With hybrid DFT (HSE06), we obtain for K2BeGeCl6 (R3) (remark: doubtful: two programs disagree under PBEsol) a c lattice constant of 22.68 Å.

Calculations on WAl5 (P6322) with AM05 yield a DOS within ~0.4 eV of E_F of 0.185 states/eV per atom.

Calculations on P3 Sr1 (C2/m) with MACE-MPA-0 (machine-learned potential) yield a softest optical mode frequency at q = 0 (negative if unstable) of 71.23 cm^-1.

With DFT (PBEsol), we obtain for Mg3 S2 Te2 Zn1 (C2) an average volume per atom of 26.3 Å³ per atom.

Calculations on Se6 Sn2 Ti1 (C2/m) ((001) biaxial strain, ε_∥ = -3%, ε_⊥ = 0) with MS1 yield a DOS within ~0.2 eV of E_F of 0.140 states/eV per atom.

Calculations on AlB4N5 (I-4) (at 8 GPa) with LDA (VWN) yield a computed band gap E_g of 3.89 eV.

With DFT (PBEsol), we obtain for Y2GeO5 (yttrium oxyorthogermanate) (Cmc21) a static dielectric constant κ of 14.2.

Calculations on tetragonal germanium monophosphide (I4mm) with DFT (PBEsol) yield a phonon-limited in-plane resistivity ρ_ab at 300 K of 3.922 μΩ·cm, a ρ_c (phonon-limited, 300 K) of 28.74 μΩ·cm, an e-ph coupling constant of 0.333 and an average distance an electron travels between collisions at 300 K of 20.42 nm.

Calculations on Hf5 Mg1 (P4/mmm) with DFT (LDA) yield an average volume per atom of 21.0 Å³ per atom.

Calculations on Ba6 Hf1 O8 (Fm-3m) (P = 1 GPa) with AK13 yield an average high-frequency dielectric constant of 3.450, a n_∞ (orientational average) of 1.857 and a linear birefringence (e-ray index minus o-ray index) of 0.000.

With r²SCAN+rVV10, we obtain for S2 Se1 Te1 W2 (Cm) (uniaxial strain ∥ [001]: +0.5%) a unit cell dimension a of 27.16 Å, a b lattice parameter of 3.283 Å, a c lattice constant of 5.693 Å, a density of 8.502 g/cm3, a mean distance to the closest neighbouring atom of 2.480 Å and a shortest bond length from W to its first coordination sphere of 2.391 Å.

Calculations on N2 Ni1 Y2 (I4/mmm) with DFT (r2SCAN) yield an average volume per atom of 14.3 Å³ per atom.

With MACE-MPA-0 (machine-learned potential), we obtain for C2 N1 V3 (Immm) (+1% (001) biaxial strain) an E_strain of 3.241 meV per atom and an average of the two in-plane principal stresses (tension taken as positive) of 5.719 GPa.

With DFT (r2SCAN), we obtain for C3 Si2 Ti1 (I-4m2) (remark: doubtful) an effective mass of electrons of 0.31 m₀.

With hybrid DFT (HSE06), we obtain for ScCo2Sn (Fm-3m) (at 5 GPa) a total magnetic moment per atom of 0.72 μB per atom. Experiment gives ScCo2Sn (Fm-3m) at ambient pressure a saturation moment per atom of 0.255 μB (at 4.2 or 5 K).

Calculations on Fe1 Ir7 (Fm-3m) (P = 20 GPa) with SevenNet-l3i5 (machine-learned potential) (remark: not the ground state) yield an average volume per atom of 13.5 Å³ per atom.